Calculations on an isolated pair of neutral B and Sb atoms (lowest electronic state found, positive if the Sb end is positive) with scalar-relativistic r2SCAN yield a permanent dipole moment (PDM) at R = 1.5 Å of 0.24 D, a permanent dipole moment (PDM) at R = 1.6 Å of 0.18 D, a permanent dipole moment (PDM) at R = 1.8 Å of 0.78 D and a permanent dipole moment (PDM) at R = 2 Å of 0.68 D.
Calculations on the gas-phase reaction Al(CH3)Br2 → AlBr + CH3Br with r2SCAN-D4//PBE0-D3(BJ) (remark: not checked against measurements) yield an enthalpy change for the reaction at 298 K of 302.5 kJ/mol.